## kesterite Cu2GeS4Zn, temperature: 300
r2SCAN results
c-axis phonon thermal conductivity κ_ph at T = 300 K (Boltzmann transport equation, r²SCAN meta-GGA): 8.39 W m-1 K-1